First-principles data

Hg2Mn3Se4Te (Imm2) / MACE-MPA-0 (machine-learned potential) / volume 29.4 A^3/atom
orthorhombic Rh2ZnPdBi8 (Cmmm) / BEEF-vdW (remark: doubtful: it includes the strain energy of another functional's geometry) / relative energy vs. I4/mmm ordering 2.929 meV/atom
Mg5HgS4Se2 (P3m1), -3% biaxial strain in the (11-20) plane / GGA-PBEsol / volume 23.6 A^3/atom
rhombohedral KAgCl3 (R-3c), under biaxial strain of +1.6% in the (0001) plane, other dimensions fixed / OFR2 / N(E) within ~0.2 eV of EF 0.286 states/eV per atom
K2BaIrO4 (I-4m2), +2% biaxial strain in the (001) plane / r²SCAN / max. atomic spin moment ms 1.672 Bohr magnetons / energy difference ΔE with respect to the unstrained lattice 7.340 meV/atom / mean in-plane stress σ∥ (positive = tensile) 3.432 GPa
tetragonal Mg3HfAu4 (P4/mmm) / HSE / bulk modulus B0 91 GPa
Hf5Se9Te (P3m1), -2% biaxial strain in the (0001) plane / rev-vdW-DF2 / volume 24.5 A^3/atom
trigonal LaMnSbO6 (P312), at 3 gigapascals / GGA-PBEsol (remark: doubtful) / directionally averaged hole effective mass (harmonic mean) 4.463 m_0
orthorhombic ReFe2Si3 (Cmmm) / GGA-PBEsol / K_MCA (> 0 for an easy axis) -2.653 MJ/m³ / orbital magnetic moment of the most magnetic element 0.038 Bohr magnetons / Voigt-Reuss-Hill Poisson ratio ν_VRH 0.279 / polycrystalline P-wave velocity 6.536 km/s / isotropic aggregate VS 3.619 km/s / Debye temperature (elastic) 497.5 K
MoTaS4 (Pmmn) / rVV10 / min. optical phonon freq. at Γ (imag. as negative) 21.76 1/cm
PbCd3S3Se (R3m), at 2 GPa / PET-OMAD-S (machine-learned potential) / volume 26.7 A^3/atom
orthorhombic IrCuAl2 (Cmme), -2.4% uniaxial deformation along [010] / WC / N(E) within ~0.2 eV of EF 0.088 states/eV per atom